compound	symmetry	system	theory	remark	γ_surf [J m-2]	lab value
Au	Im-3m	(110) surface, 9.2 Å film	EAM (force field)	-	1.21	Au (Fm-3m): mean surface energy 1.39 J/m² (at melting point)
In3P2As	P3m1	(11-20) surface, 6.2 Å film	DFT-r2SCAN	-	0.70	-
In2AlP3	P-3m1, trigonal	(10-10) surface, 13.2 Å film	DFT-PBEsol	doubtful: it includes the strain energy of another functional's geometry	0.79	-
orthorhombic manganese phosphide	-	(001) surface, 8.8 Å film	MS2	doubtful: it includes the strain energy of another functional's geometry	1.95	-
NbNiSi	F-43m, cubic	(110) surface, 3.9 Å film	DFT (LDA)	-	2.37	-
InGaAl2N4	Cm	(010) surface, 8.1 Å film	DFT (LDA)	doubtful: it includes the strain energy of another functional's geometry	1.96	-
trigonal dititanium carbide	R-3m, rhombohedral	(11-20) surface, 6.1 Å film	DFT (LDA)	doubtful: it includes the strain energy of another functional's geometry	3.31	-
ScNbC2	R-3m, rhombohedral	(11-20) surface, 6.4 Å film	DFT-r2SCAN	-	2.93	-
Co3NiB2	Fmm2, orthorhombic	(110) surface, 7.2 Å film	DFT-PBE	-	2.42	-
NiCu2	Immm	(010) surface, 8.8 Å film	PW91	doubtful: it includes the strain energy of another functional's geometry	1.74	-
rocksalt yttrium antimonide	Fm-3m, cubic	(001) surface, 6.1 Å film	DFT-PBEsol	-	0.63	-
MoPt2-type VPt2	Immm, orthorhombic	(010) surface, 5.7 Å film	DFT-PBE	-	2.68	-